DFT results

crystal, space group, case, theory, remark, result
gaseous Ga(C5Me5)Me2⁻, -, "doublet, rearranged, anion of: dimethyl(pentamethylcyclopentadienyl)gallium", ωB97X-D3(BJ), -, shortest Ga–C distance 2.017 angstrom
rhombohedral YOF, R-3m, "interstitial Mg, with the pure elements as reservoirs", hybrid DFT (HSE06), a lower state may be missing; not checked against measurements, ΔH_f (E_F = E_VBM + E_g/2) 0.43 eV; q minimizing the formation energy E_f(q) at E_F = E_g/2 above the VBM 2 e; E_form at the VBM (q = +2) -6.20 eV
gaseous Ir(NMe2)2, -, name: bis(dimethylamido)iridium, PBE0-D3(BJ)//ωB97X-D3(BJ), not checked against measurements; a ground state's spin is unsure, ionization energy (adiabatic) 6.97 eV
an isolated pair of neutral Li and Tl atoms, -, "lowest electronic state found, relative to the separate atoms", scalar-relativistic LDA, not checked against measurements, interaction energy at a separation of 0.125 Å 9959.8 eV; interaction energy at a separation of 0.15 Å 7066.2 eV; interaction energy at a separation of 0.2 Å 3924.5 eV; interaction energy at a separation of 0.25 Å 2425.0 eV; interaction energy at a separation of 0.3 Å 1605.7 eV; interaction energy at a separation of 0.35 Å 1103.8 eV
Al-terminated RuAl(100) slab with one B atom substituted for Al in its uppermost atomic plane, -, -, RPBE on rescaled rev-vdW-DF2 geometries, "the same calculation in rev-vdW-DF2 missed its lab check on pure metals; run without spin, though it may be magnetic", formation energy of substitutional B at the Al site relative to BH₃(g) − 3/2 H₂(g) and Al(s) -0.35 eV; energy of segregation from the corresponding site 5.8 Å deep to this site (negative if favorable) -1.63 eV
reaction ScCp3* → Sc(cyclo[CCHCHCHCH])Cp2* + H* on Al/Sc-terminated Al3Sc(111), -, -, harmonic transition-state theory on r²SCAN+rVV10//rev-vdW-DF2, "the same calculation in rev-vdW-DF2 missed its lab check on barriers; a lower path, on which other bonds change too, may exist", log10 of the rate constant of the forward reaction in s⁻¹ at 200 °C 3.3; log10 of the rate constant of the forward reaction in s⁻¹ at 300 °C 5.1; log10 of the rate constant of the forward reaction in s⁻¹ at 400 °C 6.3; log10 of the reactive sticking coefficient at 300 °C -0.3
c-[CCCCCH(O)CH]* → CCHCH(O)CCC* on Mo(110), -, -, harmonic transition-state theory on RPBE//rev-vdW-DF2, -, log10 of the rate constant of the forward reaction in s⁻¹ at 200 °C 8.7; log10 of the rate constant of the forward reaction in s⁻¹ at 300 °C 9.5; log10 of the rate constant of the forward reaction in s⁻¹ at 400 °C 10.1; base-10 logarithm of the reverse reaction rate constant in s⁻¹ at 300 °C 1.4
amorphous oxide of Ga and Zn in the atomic ratio 1:5, -, "O atom (bonded to 4 Zn; 3.89 Å from the defect) at an O vacancy holding one H (charge -1; as H on metal; the missing O was bonded to 4 Zn; nearest metals Zn at 1.8 Å, Zn at 1.8 Å, Zn at 2.2 Å, Zn at 2.7 Å and Zn at 3.3 Å)", HSE06 on r²SCAN geometries, "such values missed their lab check; a learned potential made the glass; metals trap two of the electrons, and in HSE06 such forms are almost never as stable as charge +1", C_Q(¹⁷O) -2.93 MHz
ZnTe, F4̄3m, Taᵢ defect, DD-RSH-CAM, a lower state may be missing; this method missed its lab check, highest stable charge q 2 e; minimum stable charge q_min -1 e
adlayer of MoCp on Mo/N-terminated β-Mo2N(001), -, 1.62 nm² cell, optB88-vdW//rev-vdW-DF2, not checked against measurements; lies above a mixture of thinner and denser layers in rev-vdW-DF2, "average formation energy per adsorbed species at 1.2 per square nanometre, referred to solid molybdenum and the gases CH₄ and H₂ 4.95 eV; average formation energy per adsorbed species at 2.5 per square nanometre, referred to solid molybdenum and the gases CH₄ and H₂ 4.81 eV"
perovskite-structured BaZrO₃, -, "(001) film at +2% biaxial strain, space group Fmmm, pseudocubic axes a ≤ b", DFT (PBEsol), not checked against measurements; its symmetry isn't settled, lattice constant a 4.262 angstrom; b 4.262 angstrom; c-axis lattice constant 4.131 angstrom; unit-cell volume per formula unit (V/Z) 75.02 Å3; average bond angle at the anions bridging octahedra 173.0 degrees
amorphous In-Zn oxide (In:Zn = 1:3), -, "Zn atom (with a share of the trapped electrons; neighbours O at 1.92, 1.99 and 2.13 Å; nearest metal Zn at 2.39 Å; 1.83 Å from the defect) at an O vacancy holding one H (charge -1; as H on metal; the missing O was bonded to 1 In and 3 Zn; nearest metals Zn at 1.5 Å, Zn at 1.7 Å, Zn at 1.8 Å, Zn at 2.6 Å and Zn at 2.9 Å)", LAK on r²SCAN geometries, "such values missed their lab check; a learned potential made the glass; metals trap two of the electrons, and in HSE06 such forms are almost never as stable as charge +1", ⁶⁷Zn quadrupolar coupling constant C_Q 25.2 MHz; EFG asymmetry parameter η 0.68
hexagonal La2O3, P-3m1, "F on O's site, charge 0, spin 1/2, on the O site with 6 La at a mean 2.73 Å, about C3v symmetry, nucleus: O with 4 La at 2.33 to 2.46 Å, 2.46 Å from the atom with the most spin, mean of 3 alike", r²SCAN on HSE06 geometries, this charge is never the stable one; the defect's images may have set the spin's place; in a test radical the isotropic part was over 25% off the all-electron value, ¹⁷O Fermi contact term -3.96 MHz; ¹⁷O anisotropic hfi parameter (A∥ − a)/2 -3.54 MHz
"H at an interstitial site in low-density amorphous InGaZnO₄, ρ = 4.75 g cm⁻³", -, 168-atom sample no. 1, DFT (r2SCAN), a learned potential made the glass; not checked against measurements; the RPA puts such levels lower in energy, depth of the (+1/-1) level below the conduction band edge with each charge state at its most stable site and only the hydride counted at -1 -0.57 eV; energy separation E_C − E_T for the +1/-1 transition between the lowest-energy sites of the two charge states -0.35 eV
the gas-phase ion-pair formation e⁻ + tBuF → tBu⁺ + F⁻ + e⁻, -, parent molecule: tert-butyl fluoride, B2GP-PLYP-D3(BJ)//ωB97X-D3(BJ), not checked against measurements, thermochemical reaction threshold ΔE(0 K) 8.22 eV
TiAl₃, I4/mmm, "Si(Ti) defect, D022 structure", LAK + defect scattering theory, not checked against measurements, orientationally averaged specific residual resistivity (dilute limit) 30.0 μΩ cm per at.%
surface reaction SiI₃CH₃* → SiI₂CH₃* + I* on the Si-terminated PtSi(011) surface (axes b < a < c), -, -, harmonic transition-state theory on RPBE//rev-vdW-DF2, "the reactant is unbound in this method, so this means little", log10 of the rate constant of the forward reaction in s⁻¹ at 200 °C 10.0; log10 of the rate constant of the forward reaction in s⁻¹ at 300 °C 10.6; log10 of the rate constant of the forward reaction in s⁻¹ at 400 °C 11.0
Fe_Al at the 180° domain wall parallel to (213̄0) in hexagonal wurtzite AlN, -, "an IDB* with a kink every 2½ cells, whose step moves those kinks, charge 0, one defect per 82 Å² of wall", r²SCAN+rVV10, not checked against measurements, "migration barrier for the domain-wall step through the defect, easier direction 0.944 eV; harder-direction activation barrier for a domain-wall step across the defect 0.946 eV; highest overall energy barrier for domain-wall motion past the defect in the easier direction 1.105 eV; overall activation energy for the domain wall to cross the defect, harder direction 1.118 eV; E_b of the pristine domain wall (same wall area) 1.025 eV"
polar orthorhombic (Pca21) ZrO2 with Cd on 3.12% of the cation sites and compensating vacancies on 1.56% of the O sites, -, "stress-free, one quasi-random Zr31CdO63 cell, single domain, axis 1 the long one and 3 along the polarization as counted from fluorite", DFT (LDA), not checked against measurements, "piezoelectric strain constant d33 -3.1 pm/V; piezoelectric strain constant d31 0.0 pm/V; piezoelectric strain constant d32 -3.4 pm/V; piezoelectric strain constant d15 -1.3 pm/V; piezoelectric strain constant d24 9.2 pm/V; effective piezoelectric coefficient d33,f of a clamped film along c -4.33 pm/V"
ordinary-density a-SiO₂ constructed with a bond-switching algorithm, -, "reaction Si-O + H2O → Si-OH + H-O of one molecule with one Si-O bond, at one 1.63 Å bond picked for a low transition state, with the attacked Si bonded to 4 O, and the leaving O to 2 Si at an angle of 130° to the bond", r²SCAN+rVV10, "barely checked against measurements; the glass is a bond-switching model; probably about 0.2 eV too low, to judge by coupled cluster on molecules", relative TS energy ΔE_TS (w.r.t. the gas-phase reactant and guest-free glass) 0.34 eV; energy barrier relative to the most stable pre-reaction complex at the bond 0.65 eV
originally bare MgO(100) in which 5.7 O per nm² were replaced by 2 F apiece, -, 1.41 nm² cell, r²SCAN+rVV10, "a rebuilt layer, which a real surface needn't reach", "mean net atomic charge (Bader) before modification, surface Mg that gains 1 added F neighbours 1.74 e; Q_Bader (mean, after modification) of surface Mg bonded to 1 added F 1.75 e; initial mean bond distance to back-bonded O neighbours, intact bonds, for surface Mg that takes up 1 added F 2.100 angstrom; average backbond length to O after the modification for surface Mg bound to 1 of the added F (intact backbonds only) 2.101 angstrom"
zinc-blende SiGe, -, "Pt(Si) defect, an ordered alloy, net spin 1 μB at charge +1 and 2 μB at charge 0", DFT (r2SCAN), the same atoms are lower as another defect; the spin is unsure; such energies were too low in their lab check, "vertical emission energy for radiative capture of an electron by the defect in charge state +1 0.49 eV; vertical photoionization energy for electron emission from charge state 0 0.58 eV; photon energy of vertical emission on hole capture at charge 0, if radiative 0.19 eV; vertical optical ionization energy, hole to the valence band, initial charge state +1 0.29 eV"
a 4-atom Au cluster on monolayer h-BN, -, lowest flat-lying form, r²SCAN+rVV10, "the flat form may be barely stable, or a saddle", "minimum intra-cluster Au-Au bond length 2.60 angstrom; distance to the nearest surface B atom 2.97 angstrom; net atomic charge summed over the cluster, Bader method -0.01 e; cluster net spin magnetic moment from Hirshfeld analysis 0.0 Bohr magnetons; adhesion energy of the cluster to the support, without cluster relaxation energy (positive = attractive) 0.91 eV"
B1-phase Ga₀.₇₅Sc₀.₂₅N with Gd occupying 12.5% of cation sites, -, "stress-free, one quasi-random Ga30Sc12Gd6N48 cell", DFT (PBEsol), not checked against measurements, a 4.443 angstrom